Simulation summary

[WO3(OH)]⁻ anion in water, tetrahedral, spin multiplicity 1
functional: B3LYP-D4/C-PCM with 12 explicit outer waters
⟨r(W–O_oxo)⟩: 1.770 Å
mean tungsten–oxygen distance for coordinated OH⁻: 1.885 Å
mean number of solute–H···OH₂ hydrogen bonds to the outer waters: 1
average number of HBs accepted from the outer solvating waters: 6.5